First-principles data

the reaction Ru(tmm)* + O* → Ru(CH2C(CH)CH2)* + OH* on Ru(10-15) (tmm: trimethylenemethane) was studied in optB88-vdW//rev-vdW-DF2 (remark: this method puts whole depositions too far uphill), where its surface reaction energy ΔE, each adsorbate in its own cell equals 0.25 eV.

the dissociation step *CHCHCHCHC → *CHCHC + *C2H2 on the (321) facet of Mo was studied in rev-vdW-DF2 (remark: not checked against measurements), where its surface reaction energy ΔE, each adsorbate in its own cell equals -0.55 eV.